Simulation summary

Q: What does r2SCAN with HSE06's shift give for amorphous hafnium tantalum zirconium oxide (Ta/(Hf+Ta+Zr) = 0.26, Zr/(Hf+Ta+Zr) = 0.1) (remark: a learned potential made the glass)?
A: The computed Eg (Tauc) is 4.79 eV and the real part of the refractive index at 633 nm is 2.132.

Q: What does r2SCAN with HSE06's shift give for amorphous Si90Al10 oxynitride with 90% N (remark: a learned potential made the glass)?
A: The computed Eg (Tauc) is 4.75 eV and the real part of the refractive index at 633 nm is 2.004.

Task: estimate the r2SCAN with HSE06's shift result for amorphous As40Ge10Te50 (remark: a learned potential made the glass; this method failed a lab check: Tauc gap, between like materials).
Answer: computed Eg (Tauc) 0.733 eV

Task: estimate the r2SCAN with HSE06's shift result for amorphous SiYMgBaON (20.6 at.% Si, 7.7 at.% Y, 7.3 at.% Mg, 4.9 at.% Ba, 48.8 at.% O and 10.7 at.% N) (remark: a learned potential made the glass).
Answer: computed Eg (Tauc) 5.00 eV and real part of the refractive index at 633 nm 1.780

Task: estimate the r2SCAN with HSE06's shift result for amorphous silicon calcium barium oxide (Ca/(Si+Ca+Ba) = 0.24, Ba/(Si+Ca+Ba) = 0.19) (remark: a learned potential made the glass).
Answer: computed Eg (Tauc) 6.40 eV and real part of the refractive index at 633 nm 1.637

Q: What does r2SCAN with HSE06's shift give for amorphous aluminum tin indium gallium oxide (Sn/(Al+Sn+In+Ga) = 0.3, In/(Al+Sn+In+Ga) = 0.2, Ga/(Al+Sn+In+Ga) = 0.1) (remark: a learned potential made the glass)?
A: The computed Eg (Tauc) is 3.00 eV and the real part of the refractive index at 633 nm is 1.920.

Q: What does r2SCAN with HSE06's shift give for amorphous zirconium aluminum oxide (Al/(Zr+Al) = 0.4) (remark: a learned potential made the glass)?
A: The computed Eg (Tauc) is 5.30 eV and the real part of the refractive index at 633 nm is 2.035.

Task: estimate the r2SCAN with HSE06's shift result for amorphous niobium tantalum titanium oxide (Ta/(Nb+Ta+Ti) = 0.21, Ti/(Nb+Ta+Ti) = 0.19) (remark: a learned potential made the glass).
Answer: computed Eg (Tauc) 4.21 eV and real part of the refractive index at 633 nm 2.141